r2SCAN ΔSCF on r2SCAN+rVV10 geometries gives a C atom (bonded to 3 F and C; one of 2 alike) of intact adsorbed hexafluoroacetylacetone (enol) on pristine α-Al2O3(0001) (coverage 0.73 per nm²) (remark: not checked against measurements; at best metastable, as a reacted form is lower; a bond of the surface opens; less sure, as electrons probably drifted into a level that the hole pulls down) a chemical shift of the carbon 1s binding energy relative to carbon bound to 3 F and C in Hhfac vapour, with its heavy neighbours 1.32, 1.34, 1.35 and 1.54 Å away of -0.76 eV and a final-state (screening) part of the C 1s shift (relative to C bonded to 3 F and C in gaseous Hhfac, 1.32, 1.34, 1.35 and 1.54 Å from its heavy neighbours) of -1.19 eV.

r2SCAN ΔSCF on r2SCAN+rVV10 geometries gives a C atom (in C5H7O2; bonded to O and 2 C; one of 2 alike) of reacted acetylacetone (enol) (split into C5H7O2 (on Si) and H (on O)) on dried amorphous SiO2 substrate with exposed, strained silicon sites and 1.4 × 10¹⁴ free OH groups per cm² (coverage 0.69 per nm²) (remark: not checked against measurements; one small patch, and a learned potential made the glass; the surface is metastable, as it has a lower form; other products may be lower; less sure, as electrons probably drifted into a level that the hole pulls down) a C 1s core-level shift relative to C bonded to O and 2 C in gas-phase Hacac (heavy-atom neighbors at 1.25, 1.43 and 1.50 Å) of 0.75 eV and a final-state (screening) part of the C 1s shift (relative to C bonded to O and 2 C in gaseous Hacac, 1.25, 1.43 and 1.50 Å from its heavy neighbours) of -1.02 eV.

r2SCAN ΔSCF on HSE06 geometries gives a C atom (bonded to 4 Si at 1.78 to 1.88 Å; 3.5 Å from the defect's centre; 1.6 Å into the 4H-SiC from the interface at the Si face (0001) of 4H-SiC) at interstitial H (charge +1; 1.6 Å into the amorphous SiO2 from the interface at the Si face (0001) of 4H-SiC) in a stack of 4H-SiC substrate with its polar faces covered by nitrided SiO2 (remark: atoms' shifts narrowly missed their lab check; one small model of the interface) a change in the same atom's C 1s binding energy on introducing the defect of 1.48 eV.

HSE06 ΔSCF on r2SCAN geometries predicts that interstitial C next to interstitial H in 4H-SiC (space group P63mc) (4H polytype, charge -1, on the C site with 4 Si at 1.88 to 1.90 Å, atom: C with 1 C at 1.47 Å and 3 Si at 1.76 to 1.94 Å, bonded to the defect's own C) (remark: such values missed their lab check) has a ΔEB(C 1s) relative to the same site in the perfect lattice of -1.54 eV and a C 1s core-level shift with respect to the site-averaged pristine bulk value of -1.57 eV.